Calculated properties

Formula  Space group  Functional  Remark  Energy of mixing from BaBi2O4 and BaSb2O4 in the C2/m structure [meV/atom]
BaBiSbO4  C2/m  HSE06+D3(BJ)  doubtful: it includes the strain energy of another functional's geometry  -3.945